First-principles data

According to PBEsol, AcLuSe₃ in Cmcm (remark: without LO-TO splitting) has a highest Γ-point phonon frequency of 212 cm-1.

According to LDA, NaGaIn2I6 in R-3 has an atomic volume of 35.1 Å^3/atom.

At the r2SCAN level, ordered Ga₀.₂Al₀.₈As₀.₂Sb₀.₈ in R3m shows an atomic volume of 28.1 Å^3/atom.

At the r2SCAN+rVV10 level, LiSbS in P2₁/m shows a lattice parameter a of 4.450 Å, a unit cell dimension b of 4.372 Å, a c-axis length of 7.083 Å, a density of 3.875 g cm⁻³, a ⟨d_NN⟩ of 2.438 Å and a lattice angle β of the conventional cell of 90.57 deg.

According to r2SCAN+D3(BJ), SbSe2S3F in P1 has a hole eff. mass (directional harmonic avg.) of 0.628 m_0.

At the r2SCAN+D3(BJ)-ATM level, Nb₂SiP in P4mm shows a DOS near E_F (about ±0.2 eV) of 0.474 states/eV per atom, an avg. Fermi velocity v_F of 4.513 10⁵ m/s, an orientationally averaged unscreened plasma frequency of 4.516 eV, an ω_p (basal plane) of 5.254 eV, a Drude plasma frequency for light polarized along c of 2.445 eV and a mean ρ_0 × λ over crystal directions of 13.97 10⁻¹⁶ Ω m².

According to HSE06, Ba₂SrAu in P4/mmm has an elastic modulus C13 of 8.40 GPa, an elastic modulus C33 of 31.04 GPa, an elastic modulus C44 of 7.58 GPa, a ν_H of 0.272, an aggregate compressional wave velocity V_P of 2.373 km/s and a shear sound speed (polycrystalline) of 1.328 km/s.

At the PBEsol level, ZrPd₂Zn in I4/mmm shows a mean ρ_0 × λ over crystal directions of 33.84 10⁻¹⁶ Ω m², a (ρλ)_ab of 36.64 10⁻¹⁶ Ω m², a ρ_0λ along c of 29.34 10⁻¹⁶ Ω m² and a ν_H of 0.373.

According to WC, Y₂CuIn in Fm3̄m has a ΔE_f of -0.37 eV per atom.

At the r2SCAN level, Ge₃Si₆C in R3m shows a softest optical mode frequency at q = 0 (negative if unstable) of 66.62 cm-1.

According to r2SCAN, Ca2Au3Si in R-3m has an atomic volume of 20.0 Å^3/atom.

According to MACE-MPA-0 (machine-learned potential), EuCu₂Sn₂ in C2/m (remark: without LO-TO splitting) has a highest Γ-point phonon frequency of 188 cm-1.